DFT results

Ni6AlGe (space group Fm-3m), elements: metals / r2SCAN / energy cost of the most favourable interchange of two atoms of different species -0.18 eV